Simulation summary

formula	space group	system	functional	V/N [A^3/atom]
δ-Al3Pd2	-	-	r2SCAN	15.9
Ba2Ag4Zn2SiGe	Pmm2	1 + 1 superlattice	r2SCAN	22.9
PtPdV6	Pm-3	1:1 superlattice	HSE06	13.5
Ba2Mg2BiSbH2	P21/m	2 + 2 superlattice	SOGGA	24.4